First-principles data

We ran r²SCAN+rVV10 on Y2H2IBr3 (P3m1) and found that its nearest neighbours (Y–H) is 2.23 Å, its nearest neighbours (Y–Br) is 2.92 Å, its nearest neighbours (H–Br) is 2.93 Å and its nearest neighbours (H–I) is 3.08 Å. We ran r²SCAN on triclinic IrPuH3 (P-1, #2) and found that its nearest neighbours (Ir–H) is 1.67 Å and its nearest neighbours (Pu–H) is 2.37 Å. We ran r²SCAN on CaAgSF (P4/nmm) and found that its nearest neighbours (Ca–F) is 2.35 Å and its nearest neighbours (Ag–S) is 2.69 Å. When trigonal ZnCoRbH6 (P312, #149) is calculated with r²SCAN, the nearest neighbours (Co–H) is 1.54 Å, the nearest neighbours (Zn–H) is 1.84 Å and the nearest neighbours (Rb–H) is 2.65 Å. When rhombohedral Al8YCa3 (R3m, #160) is calculated with r²SCAN, the nearest neighbours (Al–Al) is 2.79 Å, the nearest neighbours (Y–Al) is 3.26 Å and the nearest neighbours (Ca–Al) is 3.27 Å. When BaNiSbH2 (P63/mmc) is calculated with r²SCAN, the nearest neighbours (Ni–H) is 1.54 Å, the nearest neighbours (Ni–Sb) is 2.59 Å and the nearest neighbours (Ba–H) is 2.75 Å. When monoclinic C4H16Cd2O15S (C2/c, #15) is calculated with r²SCAN+rVV10, the nearest neighbours (H–O) is 0.98 Å, the nearest neighbours (H–C) is 1.09 Å, the nearest neighbours (C–O) is 1.26 Å, the nearest neighbours (O–S) is 1.48 Å and the nearest neighbours (Cd–O) is 2.26 Å. When orthorhombic Ga4YCa2 (Immm, #71) is calculated with r²SCAN, the nearest neighbours (Ga–Ga) is 2.41 Å, the nearest neighbours (Ca–Ga) is 3.09 Å and the nearest neighbours (Y–Ga) is 3.22 Å. We ran r²SCAN on orthorhombic Cu5Pt (Cmmm, #65) and found that its nearest neighbours (Cu–Cu) is 2.51 Å and its nearest neighbours (Pt–Cu) is 2.60 Å. When C10H17NO5S (C2) is calculated with r²SCAN+rVV10, the nearest neighbours (H–O) is 0.98 Å, the nearest neighbours (H–N) is 1.03 Å, the nearest neighbours (C–H) is 1.08 Å, the nearest neighbours (C–C) is 1.39 Å and the nearest neighbours (O–S) is 1.45 Å. We ran r²SCAN+U on monoclinic TiCr2KO8 (C2/m, #12) and found that its nearest neighbours (Cr–O) is 1.60 Å, its nearest neighbours (Ti–O) is 1.94 Å and its nearest neighbours (K–O) is 2.80 Å. We ran r²SCAN on LaPt3AuB (P6/mmm) and found that its nearest neighbours (Pt–B) is 2.20 Å, its nearest neighbours (Pt–Au) is 2.84 Å, its nearest neighbours (La–Pt) is 3.16 Å and its nearest neighbours (La–Au) is 3.21 Å. We ran r²SCAN on hexagonal In2TlMg3Gd3 (P-62m, #189) and found that its nearest neighbours (Mg–In) is 2.94 Å, its nearest neighbours (Mg–Tl) is 2.98 Å and its nearest neighbours (Gd–In) is 3.25 Å. When rhombohedral Cu9Se8 (R3m, #160) is calculated with r²SCAN, the nearest neighbours (Cu–Se) is 2.32 Å. When Cs5GaAs2 (R-3m) is calculated with r²SCAN+rVV10, the nearest neighbours (Ga–As) is 2.26 Å, the nearest neighbours (Cs–As) is 3.68 Å and the nearest neighbours (Cs–Cs) is 4.45 Å. We ran r²SCAN on BaCaTi2O6 (Amm2) and found that its nearest neighbours (Ti–O) is 1.78 Å, its nearest neighbours (Ca–O) is 2.37 Å and its nearest neighbours (Ba–O) is 2.63 Å. We ran r²SCAN+rVV10 on monoclinic Au4GeBi5 (C2/m, #12) and found that its nearest neighbours (Au–Ge) is 2.63 Å and its nearest neighbours (Au–Bi) is 2.89 Å. When tetragonal Bi4Rh4Nb3Li (I-42m, #121) is calculated with r²SCAN, the nearest neighbours (Nb–Rh) is 2.63 Å, the nearest neighbours (Rh–Bi) is 2.66 Å and the nearest neighbours (Li–Rh) is 2.90 Å. We ran r²SCAN on tetragonal CdK5F8 (I-4, #82) and found that its nearest neighbours (Cd–F) is 2.30 Å and its nearest neighbours (K–F) is 2.58 Å. When trigonal NpInLiBr6 (P-31c, #163) is calculated with r²SCAN+U, the nearest neighbours (Li–Br) is 2.77 Å, the nearest neighbours (Np–Br) is 2.78 Å and the nearest neighbours (In–Br) is 3.26 Å. We ran r²SCAN on Ni4Zn3Si (P4/mmm) and found that its nearest neighbours (Ni–Si) is 2.34 Å and its nearest neighbours (Ni–Zn) is 2.49 Å. When orthorhombic ZrPd3Rb2S6 (Fmmm, #69) is calculated with r²SCAN, the nearest neighbours (Pd–S) is 2.34 Å, the nearest neighbours (Zr–S) is 2.58 Å and the nearest neighbours (Rb–S) is 3.28 Å. We ran r²SCAN on orthorhombic Ti2Si (Pnma, #62) and found that its nearest neighbours (Ti–Si) is 2.63 Å. When monoclinic Al4In2La3 (C2/m, #12) is calculated with r²SCAN, the nearest neighbours (Al–Al) is 2.54 Å, the nearest neighbours (In–Al) is 2.66 Å and the nearest neighbours (La–Al) is 3.41 Å. When monoclinic BaAsSe2 (C2, #5) is calculated with r²SCAN+rVV10, the nearest neighbours (As–Se) is 2.38 Å and the nearest neighbours (Ba–Se) is 3.22 Å. We ran r²SCAN on hexagonal Ni13Tm3B2 (P6/mmm, #191) and found that its nearest neighbours (Ni–B) is 2.02 Å, its nearest neighbours (Ni–Ni) is 2.40 Å, its nearest neighbours (Tm–B) is 2.81 Å and its nearest neighbours (Tm–Ni) is 2.81 Å. We ran r²SCAN on trigonal Ta2LiNaS4 (P-3m1, #164) and found that its nearest neighbours (Ta–S) is 2.49 Å, its nearest neighbours (Li–S) is 2.55 Å and its nearest neighbours (Na–S) is 2.79 Å. We ran r²SCAN on monoclinic NiLa3C4 (C2/m, #12) and found that its nearest neighbours (C–C) is 1.33 Å, its nearest neighbours (Ni–C) is 1.79 Å and its nearest neighbours (La–C) is 2.61 Å. When hexagonal LaBaTe2 (P63/mmc, #194) is calculated with r²SCAN+rVV10, the nearest neighbours (La–Te) is 3.25 Å and the nearest neighbours (Ba–Te) is 3.46 Å. When monoclinic PdIr3La6 (P21/m, #11) is calculated with r²SCAN, the nearest neighbours (La–Ir) is 2.81 Å and the nearest neighbours (La–Pd) is 3.06 Å. We ran r²SCAN on triclinic Pt7Ni4Co (P-1, #2) and found that its nearest neighbours (Ni–Pt) is 2.60 Å and its nearest neighbours (Co–Pt) is 2.65 Å. We ran r²SCAN on rhombohedral In4YCaO8 (R3m, #160) and found that its nearest neighbours (In–O) is 2.18 Å, its nearest neighbours (Ca–O) is 2.23 Å and its nearest neighbours (Y–O) is 2.24 Å.